Crystal, Symmetry, Case, Theory, Result
rhombohedral PdHf₂N, No. 160, -, r2SCAN, "resistivity times mean free path, ρλ (in the basal plane) 12.56 10⁻¹⁶ Ω m²; resistivity times mean free path, ρλ (along c) 42.64 10⁻¹⁶ Ω m²"
rock-salt TiN, Fm-3m, "+1.5% biaxial strain in the (001) plane, other dimensions held", r²SCAN+D3(BJ), "resistivity times mean free path, ρλ (in the basal plane) 6.155 10⁻¹⁶ Ω m²; resistivity times mean free path, ρλ (along c) 6.007 10⁻¹⁶ Ω m²; energy relative to the unstrained cell 9.943 meV/atom; mean in-plane stress, positive in tension 10.73 GPa"